At the GFN1-xTB (tight binding) level, ordered Ga0.5Al0.5P in R3m ((0001) biaxial strain, ε = +1.5%) shows a lowest q = 0 optical phonon frequency ν_opt (minus sign if imaginary) of 82.58 cm^-1.